DFT results

Calculations on Fe1 O6 Te1 V1 (Pm, No. 6) with DFT-PBE yield a net magnetic moment of 0.00 μB per atom.

Calculations on rock-salt MnO (Fm-3m) with r2SCAN+rVV10 yield a net magnetic moment of 0.00 μB per atom.

With DFT-PBE, we obtain for Cs1 Te1 (P-62m, No. 189) a net magnetic moment of 0.00 μB per atom.

With DFT-r2SCAN, we obtain for Li2 O6 Te1 Zr1 (R3, No. 146) a net magnetic moment of 0.00 μB per atom.

Calculations on As1 Na1 Rh1 (P4/nmm, No. 129) with DFT-r2SCAN yield a net magnetic moment of 0.00 μB per atom.

Calculations on Mn3RuC (P-4m2) with DFT-r2SCAN yield a net magnetic moment of 0.00 μB per atom.

Calculations on Cr1 O6 Y3 (R-3, No. 148) with r2SCAN+U (remark: the magnetic order is undecided) yield a net magnetic moment of 0.30 μB per atom.

Calculations on As2 Cu2 La1 (I4/mmm, No. 139) with DFT-r2SCAN yield a net magnetic moment of 0.00 μB per atom.

With DFT-r2SCAN, we obtain for F6 Fr1 Hf1 Rb1 (F-43m, No. 216) a net magnetic moment of 0.00 μB per atom.

With DFT-HSE06, we obtain for Ca1 Sn1 Sr1 (Pnma, No. 62) a net magnetic moment of 0.00 μB per atom.

Calculations on K2 O1 (P-62m, No. 189) with DFT-r2SCAN yield a net magnetic moment of 0.00 μB per atom.

Calculations on Fe5 O8 Rb2 (C2, No. 5) with DFT-r2SCAN yield a net magnetic moment of 0.27 μB per atom.